DFT results

| formula | space group | method | mh* (ab plane) [m0] | effective mass of holes in the c direction [m0] |
|---|---|---|---|---|
| norsethite BaMgC2O6 | #166 | DFT-r2SCAN | 1.4 | 8.0 |
| In2ScTlCl6 | #148 | r2SCAN+rVV10 | 3.5 | 3.2 |